Simulation summary

zinc-blende ZnS [F-43m, no. 216] by LAK (remark: doubtful: it includes the strain energy of another functional's geometry) -> ΔE (vs. P3m1 phase) -0.32 meV per atom
Nb2GeAs3 [P-4m2] by DFT (PBEsol) -> elastic stiffness c33 300.3 GPa, elastic stiffness c44 75.07 GPa, isotropic Poisson ratio (VRH) 0.279, isotropic aggregate V_P 5.639 km/s, shear sound speed (polycrystalline) 3.122 km/s, θ_D from elastic constants 403.0 K
Ce1 Pd1 Si1 [P63/mmc, no. 194] by SevenNet-0 (machine-learned potential) -> elastic stiffness c44 24.19 GPa, isotropic Poisson ratio (VRH) 0.391, isotropic aggregate V_P 4.247 km/s, shear sound speed (polycrystalline) 1.794 km/s, θ_D from elastic constants 220.2 K
LaMnNP [P4/nmm], spins alternating (110) planes by r2SCAN meta-GGA -> net spin moment 0.0 Bohr magnetons per atom
As2 Ga1 In1 [P3m1, no. 156] by DFT (PBEsol) -> atomic volume 25 A^3/atom
Ag3 Au3 In5 Pt1 [P3m1, no. 156] by DFT (PBEsol) -> density of states within about 0.4 eV of the Fermi energy 0.394 states/eV per atom
Cd5 S2 Se3 [I4/mmm, no. 139], -2.4% uniaxial deformation along [001] by PET-OMat-S (machine-learned potential) -> atomic volume 22 A^3/atom
Hf6GeAs2 [P-62m], P-62m order with 42% unlike pairs by r2SCAN meta-GGA -> density of states within about 0.4 eV of the Fermi energy 0.438 states/eV per atom, E_rel (reference: P-62m ordering, 50% unlike pairs) 4.698 meV per atom